Computed values

We ran r2SCAN ΔSCF on r2SCAN+rVV10 geometries on a Cl atom (in Cl3Hf; bonded to Hf, and to W of the surface) of reacted HfCl4 (split into Cl3Hf (on O and W) and Cl (on W)) on W(110), with half a layer of O in threefold hollows (2×1) (coverage 0.88 per nm²) (remark: not checked against measurements; other products may be lower) and found that its BE(Cl 2p3/2) + Φ(adsorbate-free surface) − BE(Cl 2p3/2, Cl bonded to Hf in HfCl4 gas) is -2.03 eV, its Cl 2p3/2 BE shift, initial-state part (adsorbate-free surface WF added, reference: Cl bonded to Hf in gas-phase HfCl4) is 0.46 eV and its electronic relaxation part of the work-function-corrected chlorine 2p3/2 XPS shift vs. Cl attached to Hf in HfCl4 vapour (Φ of the adsorbate-free surface added) is -2.49 eV.